monoclinic PdNb<sub>2</sub>S<sub>6</sub> (space group #12), (010)-plane biaxial strain: +2.4%, cell clamped out of plane; r²SCAN+D3(BJ); mean nearest-neighbor separation 2.413 angstrom; shortest Pd–neighbor distance in the first coordination shell 2.343 angstrom; longest Pd–X distance (X = first-shell neighbor) 2.360 angstrom
CoPt2Cu3 (space group Pmmm), +1.5% biaxial strain in the (001) plane, other dimensions held; DFT-PBEsol; mean nearest-neighbor separation 2.572 angstrom; shortest Cu–neighbor distance in the first coordination shell 2.507 angstrom; longest Cu–X distance (X = first-shell neighbor) 2.716 angstrom
hexagonal TiCo<sub>6</sub>Ge<sub>6</sub> (space group #191), uniaxial ε_[0001] = -2.25%, ε<sub>⊥</sub> = 0; DFT-r2SCAN; mean nearest-neighbor separation 2.377 angstrom; shortest Ti–neighbor distance in the first coordination shell 2.480 angstrom; longest Ti–X distance (X = first-shell neighbor) 3.106 angstrom
hexagonal TiMoS<sub>2</sub>Te<sub>2</sub> (space group #187), using the ZrMoS<sub>2</sub>Te<sub>2</sub> cell parameters; r²SCAN+rVV10; mean nearest-neighbor separation 2.622 angstrom; ⟨d⟩ from the Ti site to its 6 NNs 2.515 angstrom
trigonal LaTiNi<sub>2</sub>Ge<sub>2</sub> (space group #164), (0001)-plane biaxial strain: +3%, cell clamped out of plane; DFT-r2SCAN; mean nearest-neighbor separation 2.630 angstrom; shortest Ge–neighbor distance in the first coordination shell 2.471 angstrom; longest Ge–X distance (X = first-shell neighbor) 2.838 angstrom
α-GeTe (space group R3m), +3% shear strain between [1-100] and [11-20]; DFT-HSE06; mean nearest-neighbor separation 2.802 angstrom; shortest Ge–neighbor distance in the first coordination shell 2.802 angstrom; longest Ge–X distance (X = first-shell neighbor) 3.282 angstrom
Zr2AgAuCd4 (space group Amm2), on the lattice of Zr2AgAuZn4; DFT-r2SCAN; mean nearest-neighbor separation 2.751 angstrom; ⟨d⟩ from the Cd site to its 11 NNs 2.848 angstrom
trigonal Pd<sub>2</sub>Zn<sub>3</sub> (space group #164), (0001)-plane biaxial strain: +3%, cell clamped out of plane; DFT-r2SCAN; mean nearest-neighbor separation 2.566 angstrom; shortest Zn–neighbor distance in the first coordination shell 2.549 angstrom; longest Zn–X distance (X = first-shell neighbor) 3.092 angstrom
NdBiSbO4Br (space group I4/mmm), on the lattice of NdBiSbO4I; DFT-PBEsol; mean nearest-neighbor separation 2.365 angstrom; ⟨d⟩ from the Br site to its 20 NNs 3.703 angstrom
trigonal Ca<sub>3</sub>Mn<sub>2</sub>FeO<sub>9</sub> (space group #156), using the Sr<sub>3</sub>Mn<sub>2</sub>FeO<sub>9</sub> cell parameters; DFT-PBEsol; mean nearest-neighbor separation 2.010 angstrom; ⟨d⟩ from the Ca site to its 12 NNs 2.687 angstrom
monoclinic Ge<sub>2</sub>Sb<sub>4</sub>SeTe<sub>7</sub> (space group #6), under +2.25% shear between [010] and [001]; r²SCAN+rVV10; mean nearest-neighbor separation 2.943 angstrom; shortest Ge–neighbor distance in the first coordination shell 2.811 angstrom; longest Ge–X distance (X = first-shell neighbor) 2.816 angstrom
cubic AuPF<sub>6</sub> (space group #225), using the AuAsF<sub>6</sub> cell parameters; DFT-r2SCAN; mean nearest-neighbor separation 1.744 angstrom; ⟨d⟩ from the P site to its 6 NNs 1.624 angstrom
cinnabar-type HgSe (space group P3221), on the lattice of HgS; r²SCAN+D3(BJ); mean nearest-neighbor separation 2.538 angstrom; ⟨d⟩ from the Se site to its 2 NNs 2.538 angstrom
HfTiAs (space group P-62m), on the lattice of HfTiP; DFT-r2SCAN; mean nearest-neighbor separation 2.586 angstrom; ⟨d⟩ from the As site to its 9 NNs 2.648 angstrom
tetragonal Ir<sub>4</sub>Ni<sub>3</sub>Ag (space group #115), using the Co<sub>4</sub>Ni<sub>3</sub>Ag cell parameters; DFT-r2SCAN; mean nearest-neighbor separation 2.510 angstrom; ⟨d⟩ from the Ir site to its 12 NNs 2.538 angstrom
monoclinic Y<sub>2</sub>FeC<sub>2</sub> (space group #12), (001)-plane biaxial strain: +3%, cell clamped out of plane; DFT-PBEsol; mean nearest-neighbor separation 2.083 angstrom; shortest C–neighbor distance in the first coordination shell 1.859 angstrom; longest C–X distance (X = first-shell neighbor) 1.877 angstrom
orthorhombic Re<sub>3</sub>Ru (space group #44), uniaxial ε_[001] = -3.6%, ε<sub>⊥</sub> = 0; DFT-r2SCAN; mean nearest-neighbor separation 2.670 angstrom; shortest Re–neighbor distance in the first coordination shell 2.667 angstrom; longest Re–X distance (X = first-shell neighbor) 2.739 angstrom
Sn4Si9C (space group Cm), +1.6% uniaxial strain along [001], other dimensions held; DFT-r2SCAN; mean nearest-neighbor separation 2.314 angstrom; shortest C–neighbor distance in the first coordination shell 1.941 angstrom; longest C–X distance (X = first-shell neighbor) 2.183 angstrom
tetragonal WNi<sub>5</sub>Al<sub>4</sub> (space group #123), using the WIr<sub>5</sub>Al<sub>4</sub> cell parameters; DFT-r2SCAN; mean nearest-neighbor separation 2.600 angstrom; average distance from the Ni site to its first coordination shell 2.765 angstrom
tetragonal TiCr<sub>5</sub>Ga<sub>2</sub> (space group #115); DFT-r2SCAN (remark: doubtful); mean nearest-neighbor separation 2.323 angstrom
tetragonal ordered AlTe<sub>0.5</sub>S<sub>0.5</sub> (space group #123), using the Hg<sub>2</sub>TeS cell parameters; DFT-r2SCAN; mean nearest-neighbor separation 2.918 angstrom; ⟨d⟩ from the Al site to its 6 NNs 2.923 angstrom
rhombohedral Ca<sub>2</sub>TaTiO<sub>6</sub> (space group #146), using the Ca<sub>2</sub>TaPbO<sub>6</sub> cell parameters; DFT-PBEsol; mean nearest-neighbor separation 2.087 angstrom; ⟨d⟩ from the Ti site to its 6 NNs 2.139 angstrom
rhombohedral Ba<sub>3</sub>PtPd<sub>8</sub> (space group #166), using the Ca<sub>3</sub>PtPd<sub>8</sub> cell parameters; DFT-r2SCAN; mean nearest-neighbor separation 2.769 angstrom; average distance from the Ba site to its first coordination shell 3.290 angstrom
trigonal CdPb<sub>3</sub>Zn<sub>4</sub>Se<sub>8</sub> (space group #156), using the CdHg<sub>3</sub>Zn<sub>4</sub>Se<sub>8</sub> cell parameters; DFT-HSE06; mean nearest-neighbor separation 2.525 angstrom; ⟨d⟩ from the Pb site to its 4 NNs 2.815 angstrom